According to LAK, ordered Hf₂Zr₀.₅Ti₀.₅N₂ (space group Pm) (remark: doubtful: it includes the strain energy of another functional's geometry) has an energy of mixing from Hf2ZrN2 and Hf2TiN2 in the P2/m structure of 12.36 meV/atom.